amorphous 1:3:2 indium-gallium-zinc oxide, O atom (bonded to 2 Ga and 1 Zn; 2.71 Å from the defect) at interstitial H (charge -1; as H on metal; nearest metals Ga at 1.8 Å, In at 1.9 Å, Ga at 3.1 Å, Ga at 3.3 Å and Ga at 3.3 Å) by LAK on r2SCAN geometries (remark: such values missed their lab check; a learned potential made the glass; usually not the lowest form at this charge; includes a lasting rearrangement of the glass; the sign means little, as η is near 1) → ¹⁷O QCC (C_Q) -3.71 MHz
amorphous 1:4:1 indium-gallium-zinc oxide, O atom (bonded to 2 Ga and 1 Zn; 3.05 Å from the defect) at an O vacancy (charge +2; the missing O was bonded to 2 Ga and 1 Zn; nearest metals Ga at 2.1 Å, Ga at 2.4 Å, Ga at 2.8 Å, Ga at 3.0 Å and Zn at 3.2 Å) by HSE06 on r2SCAN geometries (remark: such values missed their lab check; a learned potential made the glass) → ¹⁷O QCC (C_Q) 6.02 MHz